CsTaVO5 (cesium tantalum vanadium oxide) (space group C2/m) by r²SCAN -> calculated energy band gap 1.59 eV
Eu2SeF2 (space group P-3m1) by GGA-PBE -> ρ 6.47 g/cm³, decomposition energy ΔE_d (compound minus competing phases) 33 meV atom⁻¹, atomization energy per atom 4.80 eV per atom
V6O5F2 (space group R-3m) by r2SCAN+U+rVV10 -> formation energy -2.31 eV per atom
Ba2SiH (space group Pmn21) by r²SCAN -> volume 29.4 Å³/atom
HgSiO2 (space group P6/mmm) by r²SCAN -> magnetic moment per atom 0.00 μB/atom
intermetallic Cr2Be3Ga (space group R-3m) by r²SCAN -> formation energy -0.12 eV per atom
Ba3CeNiO6 (barium cerium nickel oxide) (space group R-3c) by r²SCAN -> volume 16.3 Å³/atom
Cs2Pd2Se5 (cesium palladium selenide) (space group Fmmm) by HSEsol -> calculated minimum direct band gap 1.10 eV, ρ 5.62 g/cm³
NiBO3 (space group Pmma) by r2SCAN+rVV10 -> magnetic moment per atom 0.00 μB/atom
Hf2Ta2O9 (hafnium tantalum oxide) (space group P-1) by r²SCAN -> calculated energy band gap 3.64 eV
CrO2 (space group I-42d) by r2SCAN+U -> highest magnetic moment on any atom 1.65 μB, volume magnetization μ_0M 0.46 T, absolute spin polarisation at the Fermi level 100 %, energy of the lowest non-ferromagnetic order relative to the ferromagnetic state 22 meV per magnetic atom; vs lab value: CrO2 (P42/mnm): saturation magnetisation = 0.647 T (298 K)
SnClF (space group Pnma) by r²SCAN -> formation energy -1.80 eV per atom
MnF3 (manganese fluoride) (space group C2/c), element: Li by r2SCAN+U -> avg. E_bind of interstitial Li 4.08 eV per atom, average open-circuit voltage (OCV) for Li insertion 4.08 V, volume increase of the Li-filled structure relative to the unfilled host 7.8 %, incorporated Li content x (atoms/f.u.) 0.5, E_hull of the Li-filled phase (that phase excluded from the hull) 29 meV atom⁻¹
CoMnO4H (space group P21) by r²SCAN -> highest magnetic moment on any atom 2.39 μB, volume magnetization μ_0M 0.00 T, energy of the lowest non-ferromagnetic order relative to the ferromagnetic state -26 meV per magnetic atom
Sr4Ni2Cr2O11 (strontium nickel chromium oxide) (space group C2/m) by r²SCAN -> formation energy -2.38 eV per atom
Li3Fe3MoO8 (lithium iron molybdenum oxide) (space group R-3m) by r2SCAN+U -> volume 10.1 Å³/atom
Mn3GeN (space group Pm-3m) by r²SCAN -> highest magnetic moment on any atom 3.23 μB, volume magnetization μ_0M 0.66 T, absolute spin polarisation at the Fermi level 18 %, energy of the lowest non-ferromagnetic order relative to the ferromagnetic state -192 meV per magnetic atom; vs lab value: Mn3GeN (T4 tetragonal, I4/mcm): saturation moment per atom = 0.158 μB (approximate, extrapolated to 0 K and infinite field)
V7O12 (space group P-1) by r2SCAN+U -> formation energy -2.49 eV per atom
intermetallic La3Mn4Sn4 (space group Immm) by r²SCAN -> highest magnetic moment on any atom 4.05 μB, volume magnetization μ_0M 0.00 T, absolute spin polarisation at the Fermi level 0.0 %, energy of the lowest non-ferromagnetic order relative to the ferromagnetic state -109 meV per magnetic atom
Ti5SnS4 (space group P-6m2) by GGA-PBE -> modulus of rigidity 69 GPa, E 174 GPa
anticotunnite Mg2Si by r²SCAN -> magnetic moment per atom 0.00 μB/atom
Ba4Hf3O10 (barium hafnium oxide) (space group I4/mmm) by GGA-PBE -> magnetic moment per atom 0.00 μB/atom
BeHF3 (space group I212121) by GGA-PBE -> volume 14.7 Å³/atom
CsYZnTe3 (cesium yttrium zinc telluride) (space group Cmcm) by HSE -> calculated energy band gap 2.19 eV